According to rev-vdW-DF2, Al3B5N8 in #44 (at a pressure of 4.5 GPa) (remark: doubtful) has a direction-averaged hole mass m_h (harmonic mean) of 1.189 mₑ.

At the DFT (PBEsol) level, SnGeSi2O8 in #10 (biaxially strained by +0.75% in the (001) plane) shows a direction-averaged hole mass m_h (harmonic mean) of 1.316 mₑ, an energy relative to the unstrained structure of 1.215 meV atom⁻¹ and an average in-plane normal stress (+ tensile, − compressive) of 2.987 GPa.

According to AM05, AgLi3H8N4 in #82 (biaxially strained by +1.5% in the (001) plane) (remark: doubtful) has a direction-averaged hole mass m_h (harmonic mean) of 2.551 mₑ.

According to DFT-LDA, BaSrOTe in #123 (remark: doubtful) has a direction-averaged hole mass m_h (harmonic mean) of 0.828 mₑ.

According to LDA (VWN), cadmoselite (CdSe) (biaxially strained by +1.2% in the (0001) plane) (remark: doubtful: the gap is so narrow that the bands may be inverted) has a direction-averaged hole mass m_h (harmonic mean) of 0.078 mₑ. As measured, unstrained CdSe (P63mc) has a hole mass of 0.6 m_e (density-of-states).

According to r2SCAN meta-GGA, NaNbSe2 in #194 (biaxially strained by +2.4% in the (0001) plane) has a direction-averaged hole mass m_h (harmonic mean) of 0.692 mₑ.

At the r2SCAN meta-GGA level, MgS in #186 shows a direction-averaged hole mass m_h (harmonic mean) of 0.818 mₑ.

At the DFT (PBEsol) level, ordered AlAs0.5Sb0.5 in #160 shows a direction-averaged hole mass m_h (harmonic mean) of 0.167 mₑ.

According to DFT (PBE), Cd5PbS6 in #8 (constrained to the Cd5HgS6 lattice) (remark: doubtful) has a direction-averaged hole mass m_h (harmonic mean) of 1.800 mₑ.

At the DFT (PBEsol) level, TiWO5 in #26 (remark: doubtful) shows a direction-averaged hole mass m_h (harmonic mean) of 3.784 mₑ.

At the PW91 level, Ag2CO3 in C2/m (remark: doubtful) shows a direction-averaged hole mass m_h (harmonic mean) of 1.368 mₑ.

At the DFT (PBEsol) level, SnGe4Si in #5 (remark: doubtful) shows a direction-averaged hole mass m_h (harmonic mean) of 0.252 mₑ.